Task: estimate the r2SCAN+D3(BJ) result for NbBS [R-3m].
Answer: frequency of the lowest Γ-point optical mode (negative values denote imaginary frequencies) 138.7 1/cm

Task: estimate the DFT (LDA) result for MgSr₂Ba [P4/mmm] (on the lattice of BaSr2Zn).
Answer: electronic density of states near the Fermi level (within about 0.2 eV) 1.273 states/eV per atom and ⟨vF⟩ 2.604 10⁵ m/s

Task: estimate the DFT (r2SCAN) result for NbInO₄ [Cmcm].
Answer: computed bandgap energy 3.88 eV

Q: What does DFT-PBEsol give for Sr₂K₂AsP [P4̄m2] (on the lattice of K2Ba2AsP) (remark: doubtful)?
A: The mean clamped-ion dielectric constant is 5.977 and the directionally averaged long-wavelength refractive index is 2.445.